rev-vdW-DF2 gives YZrN2 (space group P4/mmm) a N(E) within ~0.4 eV of EF of 0.242 states/eV per atom.
optB88-vdW predicts that neutral Sn_{Hf} (site 2 of 2) in Hf2ZrSnSe8 (space group P2/m) (24 atoms/cell) has a N(E) within ~0.4 eV of EF of 0.311 states/eV per atom.